Calculated properties

Compound	Symmetry	Case	Method	Remark	Result
dissociative attachment process e + CHCl2I → H + CCl2I⁻ in the gas phase	-	-	B2GP-PLYP-D3(BJ)//ωB97X-D3(BJ)	not checked against measurements	E_th (thermochemical, 0 K) 1.72 eV
[Ru(H2O)6]^3+ + CO3^2- = [Ru(HCO3)(OH)(H2O)4]^+ + H2O (aqueous)	-	ligand, in any protonation state: carbonate	r2SCAN-D4/SMD//B3LYP-D4 with 12 explicit outer waters	the same calculation in ωB97M-V/SMD missed its lab check; the method's mean absolute error on like measurements is 1.9 log units	log10 of the complex formation constant at 25 °C 14.6
OH-terminated amorphous InGaZnO4 (6.9 OH nm⁻²)	-	reaction [C4H9S]* + HfCl4 → Cl* + [C4H9S]HfCl3 at a full inhibitor layer of butanethiol (bound by BuSH + OH* → C4H9S* + H2O; 5.2 per nm²), less one molecule per cell,, 1.16 nm² of surface per supercell	r2SCAN+rVV10	not checked against measurements; from a constrained structure, not a true saddle; one patch of a glass that a learned potential made; the products lie above the transition state; the slab has a lower form; the top may be a constrained point on the way into the layer	transition-state energy referenced to the reactants at infinite separation -0.29 eV
magnesium–rhenium neutral-atom pair in isolation	-	lowest-lying state found, measured from the free-atom dissociation limit	scalar-relativistic MP2	not checked against measurements; lacks spin-orbit coupling, which matters here; less sure, as one determinant describes the pair poorly	interaction energy at a separation of 2.4 Å 1.118 eV; interaction energy at a separation of 2.6 Å 0.617 eV
the Σ11 (332)[1-10] symmetric tilt grain boundary in bcc W	-	-	PBEsol	the same calculation in r2SCAN missed its lab check	GB energy 2.447 J/m2
Hf0.5Zr0.5O2 in the monoclinic P21/c phase with cation-site fractions of 6.25% La and 6.25% Y and a compensating O-site vacancy fraction of 3.12%	-	fully relaxed Hf14Zr14La2Y2O62 supercell, one special quasi-random structure	HSE06 on r2SCAN+rVV10 geometries	not checked against measurements	ΔE relative to the polar Pca2_1 phase -26.4 meV per formula unit
4H-carborundum	P6_3mc	Co dopant on a Si site, 4H structure, defect on Si_h with net charge -2 and 3 unpaired electrons, carrier scattering not included, mean over crystal directions	PBEsol (partly with r2SCAN force constants) + T-matrix and Boltzmann transport	the same calculation in r2SCAN missed its lab check on dopants that give free carriers; the defect's scattering is probably a little low; leaves out scattering by the defect's spin or reorientation; from a small supercell, whose images affect the defect strongly	n_defect for a 10% reduction in κ_L at room temperature 3.5e+18 per cm³; n_defect for a 50% reduction in κ_L at room temperature 8e+19 per cm³
amorphous InZnO_x (In/Zn = 5/1)	-	Zn atom (bonded to 5 O at 2.03 to 2.16 Å), quenched structure 2, no defects	r2SCAN	such values missed their lab check; a learned potential made the glass	⁶⁷Zn quadrupolar coupling constant C_Q 22.3 MHz; EFG tensor asymmetry 0.43
single Cu atom on freestanding graphene containing a C monovacancy at 2% biaxial tension	-	as-landed position, N_sheet = 71 with PBC	r2SCAN+rVV10	-	Φ (atom side) 4.34 eV
gas-phase dissociative ionization e⁻ + ZrCpCl2 → ZrCpCl + Cl⁺ + 2 e⁻	-	-	CCSD(T)//ωB97X-D3(BJ)	not checked against measurements	E_th (thermochemical, 0 K) 18.04 eV
AlN (aluminium nitride)	-	Se dopant on a N site, charge state -1, free-carrier scattering neglected, defect concentration 1 × 10²⁰ cm⁻³, directionally averaged	PBEsol (partly with r2SCAN force constants) + T-matrix and Boltzmann transport	the same calculation in r2SCAN missed its lab check on dopants that give free carriers; the defect's scattering is probably a little low	200 K lattice thermal conductivity 143 W m-1 K-1; 400 K lattice thermal conductivity 83.4 W m-1 K-1; 600 K lattice thermal conductivity 62.2 W m-1 K-1
S migration in bulk fcc Ag	-	-	PBEsol	the same calculation in r2SCAN missed its lab check	E_m of the S–vacancy complex on Ag sites 0.61 eV; migration barrier of the S interstitial or interstitialcy 0.50 eV
CO on amorphous SiO2 carrying OSiMe3 and OH at 2.1 and 2.1 per nm², respectively	-	coverage 0.69 per nm², reacted: C2H3O (with CH3 from the surface, on Si)	HSE06-D3//r2SCAN+rVV10	not checked against measurements; one small patch, and a learned potential made the glass; the surface is metastable, as it has a lower form; other products may be lower	reaction energy for chemisorption from the gas, with reaction at the surface (negative = exothermic) -0.28 eV
RuSi (ruthenium monosilicide)	Pm-3m	S bound to the Ru vacancy, S coordinated by 6 Si and 2 Ru	PBEsol on rescaled r2SCAN geometries	not checked against measurements; the small cell strains the interstitial, raising its energy	binding energy E_b between the vacancy and the S interstitial (zero-point vibrations omitted, positive if binding is favourable) 3.84 eV; S–vacancy binding energy (relative to interstitial S, positive for attraction, with r2SCAN ZPE correction) 3.86 eV
reaction Ru(EtCp)(dmpd)* → Ru(EtCp)* + dmpd* on Ru(10-15) precovered with 11.8 H per nm²	-	1.69 nm² cell, dmpd: 2,4-dimethylpentadienyl	RPBE//rev-vdW-DF2	the reactant is unbound in this method, so this means little	activation energy (E_a) relative to the adsorbed reactant state 0.43 eV
amorphous In-Ga-Zn-O (In:Ga:Zn = 4:1:1)	-	O atom (bonded to 4 In; 3.37 Å from the defect) at an O vacancy (charge 0; the missing O was bonded to 3 In and 1 Zn; nearest metals Zn at 1.9 Å, In at 2.0 Å, In at 2.1 Å, In at 2.3 Å and In at 3.7 Å)	r2SCAN	such values missed their lab check; a learned potential made the glass; it may ionize in a larger cell	NQCC C_Q for ¹⁷O -3.00 MHz; EFG tensor asymmetry 0.39
gaseous SiHBrI⁻	-	singlet, anion of: bromoiodosilyl radical	ωB97X-D3(BJ)	-	vibrational zero-point energy 0.258 eV
the reaction SiF2I2* → SiF2I* + I* on Si-terminated PtSi(011) (axes b < a < c)	-	-	harmonic transition-state theory on RPBE//rev-vdW-DF2	the barrier may be too low, as DFT didn't follow the whole path; the reactant is unbound in this method, so this means little	log10 k_fwd (s⁻¹) at 200 °C 10.4; log10 k_fwd (s⁻¹) at 300 °C 10.9; log10 k_fwd (s⁻¹) at 400 °C 11.3
aqueous [CrO4]²⁻	-	tetrahedral, singlet	B3LYP-D4/C-PCM with no outer waters	-	Cr–O(oxido) bond length 1.643 Å
the gas-phase dissociative electron attachment e⁻ + MoO2FCl → MoO2Cl⁻ + F	-	-	ωB97M-V//ωB97X-D3(BJ)	not checked against measurements; a ground state's spin is unsure	E_th (thermochemical, 0 K) 2.91 eV
Si (elemental silicon)	-	complex formed by a S substitutional and a C substitutional, charge +1, spin 1/2, about C3v symmetry, nucleus: Si with 4 Si at 2.34 to 2.41 Å, 3.75 Å from the atom with the most spin, mean of 6 alike	r2SCAN on HSE06 geometries	sensitive to the k-mesh; the isotropic part lacks core polarization	A_iso(²⁹Si) -11.1 MHz; axial spin-dipolar term b of the ²⁹Si A-tensor (A∥ = a_iso + 2b) -1.57 MHz
anatase TiO2 with 1 O replaced by S in a supercell of 8 formula units	-	P1, fully optimized at zero pressure	PBEsol	not checked against measurements; functionals give different space groups	min. optical phonon freq. at Γ (24 atoms/cell, no NAC) 58 cm⁻¹; highest Γ-point optical phonon frequency (24-atom cell, without LO-TO splitting) 789 cm⁻¹
rutile tin(IV) oxide	P4_2/mnm	Ti dopant on a Sn site, neutral defects, 1 × 10²⁰ cm⁻³, 300 K, RTA	r2SCAN + T-matrix and Boltzmann transport	this method missed its lab check	phonon frequency at 50% cumulative lattice thermal conductivity 2.9 THz; phonon mean free path ℓ at which the normalised accumulated κ is 50% 79 nm
t-hafnium(IV) oxide	-	Al dopant on a Hf site	r2SCAN	-	net atomic charge of Al from Bader analysis, defect charge state +1 2.59 e; net atomic charge of Al from Bader analysis, defect charge state -1 2.58 e
process COBr2(g) + e⁻ → CBr2(g) + O⁺(g) + 2e⁻	-	-	r2SCAN-D4//ωB97X-D3(BJ)	not checked against measurements	E_th (thermochemical, 0 K) 21.08 eV
bare Mo(110)	-	C atom (in C8H10O2Ru; bonded to 3 C and Ru; one of 2 alike) of reacted tricarbonyl(2,3-dimethylbutadiene)ruthenium (split into C8H10O2Ru (on Mo) and CO (on Mo)), coverage 0.89 per nm²	RPBE ΔSCF on r2SCAN+rVV10 geometries	not checked against measurements; other products may be lower; a charge-transfer final state, so the main line may lie higher	core-level C 1s binding-energy shift (relative to C bonded to 3 C and Ru in gaseous Ru(dmbd)(CO)3, after adding the adsorbate-free surface's work function) -1.72 eV
β-MoSi2	P6222	interstitial Ag	HSE06	a charge may not be stable; a lower state may be missing; a further charge may be stable; this method missed its lab check	highest thermodynamically stable charge state 1 e; lowest stable charge state -1 e
CH3NH adsorbed on the Ir(111) surface	-	-	r2SCAN+rVV10//rev-vdW-DF2	the same calculation in rev-vdW-DF2 missed its lab check	formation energy taking CH4(g), NH3(g) and H2(g) as reference states 0.28 eV
gas-phase ligand-exchange reaction NbCl5 + SiH2Cl2 → NbHCl4 + SiHCl3	-	-	transition-state theory with Eckart tunneling on ωB97M-V//ωB97X-D3(BJ)	not checked against measurements	log10 of the ratio of reaction rate to collision rate at 100 °C in the high-pressure limit -14.7; log10 of the ratio of reaction rate to collision rate at 200 °C in the high-pressure limit -12.8; log10 of the ratio of reaction rate to collision rate at 300 °C in the high-pressure limit -11.5; log10 of the ratio of reaction rate to collision rate at 400 °C in the high-pressure limit -10.6
gaseous SiH(NiPr2)⁺	-	doublet, cation of: (diisopropylamido)hydridosilicon	ωB97X-D3(BJ)	-	vibrational zero-point energy 5.569 eV
amorphous In-Ga oxide (In:Ga = 1:5)	-	O atom (bonded to 3 Ga; 2.75 Å from the defect) (the higher in shift of 2 such) at an O vacancy holding one H (charge -1; as H on metal; the missing O was bonded to 3 Ga; nearest metals Ga at 1.6 Å, In at 1.8 Å, Ga at 2.1 Å, Ga at 3.1 Å and Ga at 3.4 Å)	r2SCAN	not checked against measurements; a learned potential made the glass; metals trap two of the electrons, and in HSE06 such forms are almost never as stable as charge +1; without the cell's charged background, about 0.2 eV higher per unit of positive charge; with the core hole its sign may differ	ΔE_B(O 1s, initial state) with respect to the pristine-film O average 0.11 eV; initial-state contribution to the O 1s binding energy shift, referenced to the same atom with no defect present 0.27 eV
bimolecular gas-phase insertion step SiF2 + SiH2Cl2 → SiHCl2SiHF2	-	-	ωB97M-V//ωB97X-D3(BJ)	this method missed its lab check on activation energies	ΔH‡(298 K) relative to separated reactants on the singlet surface 119.4 kJ/mol